Cl₃HRb₄ in Cmmm / PBEsol / total (electronic + ionic) dielectric constant 6.7
Ag₃Cs₃P₂ in R3̄m / r²SCAN / total (electronic + ionic) dielectric constant 11.3
Na2AgAuF8 in Fmmm / r²SCAN+D3(BJ) / total (electronic + ionic) dielectric constant 4.9
GeMgRb₂Te₄ in I4̄2m, -0.8% (100) biaxial strain / r²SCAN (remark: doubtful) / total (electronic + ionic) dielectric constant 8.5
ordered In₀.₅Al₀.₅P₀.₇₅As₀.₂₅ in Fmm2 / r²SCAN / total (electronic + ionic) dielectric constant 11.3
S₈Sc₃Y in P1 / r²SCAN / total (electronic + ionic) dielectric constant 13.4
CaCl₃N₃Sr₃Zn₂ in Cm / PBEsol / total (electronic + ionic) dielectric constant 12.2
ordered In₀.₄Al₀.₆As₀.₆P₀.₄ in R3m, -1% (0001) biaxial strain / PBEsol / total (electronic + ionic) dielectric constant 12.4
MgGeP₂ (magnesium germanium phosphide) in I4̄2d / r²SCAN+D3(BJ) / total (electronic + ionic) dielectric constant 10.5
Cs2LuAgBr6 in Fm-3m / PBEsol / total (electronic + ionic) dielectric constant 11.4
Cl₆GeK₂Sr in R3 / r²SCAN / total (electronic + ionic) dielectric constant 12.5
ScSbO4 in P21/c / PBEsol / total (electronic + ionic) dielectric constant 16.3
BrCa₂H₃ in P3̄m1 / r²SCAN+D3(BJ) / total (electronic + ionic) dielectric constant 12.6
ordered Ba₀.₅Sr₀.₅SeO₃ in R3̄, uniaxial strain ∥ [11̄00]: +1% / PBEsol / total (electronic + ionic) dielectric constant 11.4
Br₄KRb₂Tl in P2/m / r²SCAN / total (electronic + ionic) dielectric constant 7.1
Mg₂SiO₄ (magnesium orthosilicate) in P3̄m1, +2% (0001) biaxial strain / r²SCAN+D3(BJ)-ATM / total (electronic + ionic) dielectric constant 8.4; vs measured: unstrained Mg2SiO4 (forsterite, orthorhombic, Pnma): static permittivity = 6.2